Calculated properties

crystal & symmetry & functional & remark & alloy formation enthalpy from the Cm parent compounds Al$_6$P$_2$As$_3$Sb and In$_6$P$_2$As$_3$Sb [meV per atom] \\
\hline
Al2In4P2As3Sb & P1 & HSE06 & doubtful: it includes the strain energy of another functional's geometry & -1.848 \\